Calculated properties

crystal & system & theory & remark & calculated gap of the cell at Γ (before the molecule comes) [eV] & calculated gap of the cell at Γ (with the molecule beside it, before it reacts) [eV] & calculated gap of the cell at Γ (at the transition state) [eV] & calculated gap of the cell at Γ (in the product) [eV] \\
\hline
porous methylated silica glass (SiCOH) containing two CH3 groups per three Si (modeled by Si27C18O45H54) & reaction Si-CH3 + HF → Si-F + CH4 of one molecule with one Si-CH3 bond, site selected as typical, Si–C distance 1.84 Å, first shell of 3 O and 1 C for the attacked Si, 3 H and 1 Si for the leaving C, Si–C–neighbor angles 110°, 111°, 112° & r2SCAN+rVV10 & the glass is a bond-switching model & 6.24 & 6.18 & 6.16 & 6.30 \\